DFT results

[r2SCAN meta-GGA] Ag₃Ge₅P₆ in I4̄3m, neutral Ag monovacancy: total magnetic moment change ΔM upon vacancy formation = 0.00 Bohr magnetons
[r2SCAN meta-GGA] Hf₆Lu₇N₁₄Sc in P1, neutral N monovacancy: total magnetic moment change ΔM upon vacancy formation = 0.00 Bohr magnetons
[r2SCAN meta-GGA] BaK₇O₂₄W₈ in Pm3̄m, neutral O monovacancy: total magnetic moment change ΔM upon vacancy formation = 0.00 Bohr magnetons
[r2SCAN meta-GGA] Li₂Pt₃Y in P6/mmm, neutral Pt monovacancy: total magnetic moment change ΔM upon vacancy formation = 0.00 Bohr magnetons
[r2SCAN meta-GGA] O₃SiV in C2/c, neutral Si monovacancy: total magnetic moment change ΔM upon vacancy formation = 1.15 Bohr magnetons
[r2SCAN meta-GGA] GaAsO4 in Pna21, neutral O vacancy: total magnetic moment change ΔM upon vacancy formation = 0.00 Bohr magnetons
[r2SCAN meta-GGA] CrZr15O6N18 in R3, neutral N vacancy: total magnetic moment change ΔM upon vacancy formation = 1 Bohr magnetons
[r2SCAN+rVV10] Ag₃As₆Si₅ in I4̄3m, neutral Ag monovacancy: total magnetic moment change ΔM upon vacancy formation = 0.00 Bohr magnetons
[r2SCAN meta-GGA] CaIr in P6₃/mmc, neutral Ca monovacancy: total magnetic moment change ΔM upon vacancy formation = 0.00 Bohr magnetons
[r2SCANh] α-Al₂O₄Sr, neutral O monovacancy: total magnetic moment change ΔM upon vacancy formation = 0.00 Bohr magnetons
[r2SCAN+rVV10] Cs10Ag5MnTa4Te20 in Fdd2, neutral Ag vacancy: total magnetic moment change ΔM upon vacancy formation = -1 Bohr magnetons
[r2SCAN meta-GGA] AlBr₆LiNi in R3, neutral Al monovacancy: total magnetic moment change ΔM upon vacancy formation = -3 Bohr magnetons